First-principles data

r²SCAN+U gives KFeF$_{4}$ (potassium iron fluoride) in Cmcm, #63 a modulus of elasticity in shear of 26 GPa and a Young's modulus E of 65 GPa. r2SCAN predicts that the Fe-Pd-Au compound FePd$_{6}$Au in P4/mmm, #123 has a modulus of elasticity in shear of 55 GPa and a Young's modulus E of 151 GPa. r2SCAN gives the Ti-Pd-Al compound TiPd$_{2}$Al$_{3}$ in P$\bar{3}$m1, #164 a modulus of elasticity in shear of 35 GPa and a Young's modulus E of 96 GPa. r2SCAN gives NaGe$_{2}$N$_{3}$ in Cmc2$_{1}$, #36 a modulus of elasticity in shear of 86 GPa and a Young's modulus E of 216 GPa.